formula & space group & system & functional & remark & result \\
\hline
tetragonal CuNiWTi & P4mm, no. 99 & Pt on the Cu site, 1 in 8 & DFT-r2SCAN & doubtful & cell spin magnetic moment 6.43 μB \\
monoclinic AgPtTi & P2/m, no. 10 & - & DFT-r2SCAN & - & mean density of states in a window of roughly ±0.4 eV centred on E_F 0.781 states/eV per atom; spin polarisation in the vicinity of the Fermi level 33.74 %; maximum site-projected spin moment 0.825 μB \\